Simulation summary

According to r2SCAN, Ga1 O4 Ta1 (No. 65) has a mean Bader charge (Ga) of 2.05 e, a mean Bader charge (Ta) of 3.05 e and a mean Bader charge (O) of -1.27 e.
At the r2SCAN+U level, BaFe2AmO5 (P4/mmm) shows a mean Bader charge (Ba) of 1.57 e, a mean Bader charge (Fe) of 1.58 e, a mean Bader charge (Am) of 2.06 e and a mean Bader charge (O) of -1.36 e.
According to r2SCAN, Co1 Ru6 V5 (No. 65) has a mean Bader charge (V) of 1.14 e, a mean Bader charge (Co) of 0.18 e and a mean Bader charge (Ru) of -0.98 e.
According to r2SCAN, B10 H10 Li2 (No. 181) has a mean Bader charge (Li) of 0.91 e, a mean Bader charge (B) of 0.47 e and a mean Bader charge (H) of -0.65 e.
At the r2SCAN level, Al3 Ru1 Zr2 (No. 194) shows a mean Bader charge (Zr) of 1.22 e, a mean Bader charge (Ru) of -3.84 e and a mean Bader charge (Al) of 0.47 e.
At the r2SCAN level, CsCl-type SmCd (Pm-3m) shows a mean Bader charge (Sm) of 1.22 e and a mean Bader charge (Cd) of -1.22 e.
At the r2SCAN level, H1 Na3 O2 (No. 46) shows a mean Bader charge (Na) of 0.84 e, a mean Bader charge (O) of -1.50 e and a mean Bader charge (H) of 0.48 e.
At the r2SCAN+rVV10 level, As3 Ba6 O1 (No. 36) shows a mean Bader charge (Ba) of 1.24 e, a mean Bader charge (As) of -1.96 e and a mean Bader charge (O) of -1.47 e.